At the DFT (r2SCAN) level, Ba incorporated on the In sublattice in ordered In0.125Al0.875N (space group Cm) (chemically ordered alloy) shows a shortest Ba–N bond length, q = +1 of 2.33 Å, a displacement of Ba from the lattice site in charge state +1 of 0.25 Å, a shortest Ba–N bond length, q = 0 of 2.32 Å, a displacement of Ba from the lattice site in charge state 0 of 0.22 Å, a shortest Ba–N bond length, q = -1 of 2.37 Å and a displacement of Ba from the lattice site in charge state -1 of 0.15 Å.